adsorbate-free Cu(111), Si atom (in BrH2Si; bonded to 2 H and Br, and to 3 Cu of the surface) of reacted SiH2Br2 (split into BrH2Si (on Cu) and Br (on Cu)), adsorbed at an areal density of 1.14/nm² by RPBE ΔSCF on r2SCAN+rVV10 geometries (remark: its lab check passed, but had no case like this; other products may be lower) -> EB(Si 2p3/2) (EF = 0, calibrated to one experimental line) 100.26 eV